Computed values

r2SCAN+rVV10 gives free-standing defect-free graphene with one Pt adatom, at 6% biaxial tensile strain (where it lands, in a periodic sheet of 72 atoms) a work function (on the atom's side) of 4.51 eV. rev-vdW-DF2 gives an adlayer of atomic O on Si-terminated NiSi2(111) (1.15 nm² cell) (remark: the surface itself rearranges; lies above a mixture of thinner and denser layers in rev-vdW-DF2; may be far too high, as forms that rebuild the surface were set aside) a work function (10.4 per nm²) of 5.99 eV and a mean Bader charge per adsorbate (10.4 per nm²) of -1.50 e. rev-vdW-DF2 gives Si-covered Mo(110) surface (atomic Si adlayer) (1.12 nm² cell) a work function (0.9 per nm²) of 4.89 eV, a mean Bader charge per adsorbate (0.9 per nm²) of -0.31 e, a work function (2.7 per nm²) of 4.99 eV, a mean Bader charge per adsorbate (2.7 per nm²) of -0.30 e, a work function (5.3 per nm²) of 5.05 eV and a mean Bader charge per adsorbate (5.3 per nm²) of -0.23 e. DFT (r2SCAN) predicts that a free-standing (111) nanofilm (thickness 3.06 nm) of cubic NiAl (space group Pm-3m) (37 atomic layers, both faces Al-terminated) (remark: this method missed its lab check on elements' work functions) has a work function of 4.37 eV. r2SCAN+rVV10 predicts that a pseudomorphic Ta film on Ir(110) (1 monolayer) has a work function of 4.05 eV, a shortest distance from the first layer to substrate Ir of 2.67 Å, a Bader charge per atom of the first layer of 1.01 e, a magnitude of the top layer's Hirshfeld spin moment per atom of 0.71 μB and a top layer's d-band centre relative to the Fermi level of 0.48 eV. PBEsol on rescaled r2SCAN geometries predicts that a free-standing 1.87 nm thick (101) film of CuAl2 (space group I4/mcm) (30 atomic layers, both faces Al-terminated and cut 0.34 Å above the next Cu layer) (remark: this method missed its lab check on elements' work functions) has a work function of 4.56 eV. rev-vdW-DF2 predicts that an adlayer of C2H5 on Pt(111) (1.29 nm² cell) has a work function (4.7 per nm²) of 4.52 eV, a mean Bader charge per adsorbate (4.7 per nm²) of -0.01 e, a work function (5.4 per nm²) of 4.46 eV, a mean Bader charge per adsorbate (5.4 per nm²) of -0.02 e, a work function (6.2 per nm²) of 4.34 eV and a mean Bader charge per adsorbate (6.2 per nm²) of -0.02 e. rev-vdW-DF2//r2SCAN+rVV10 predicts that initially bare RuAl(110), after adsorbing 23.9 O per nm² (1.00 nm² cell) (remark: a rebuilt layer, which a real surface needn't reach; r2SCAN+rVV10 missed its lab check on level shifts; r2SCAN+rVV10's magnetism here may be an artefact) has a work function of 4.68 eV and a change in work function from the unmodified surface of -0.25 eV.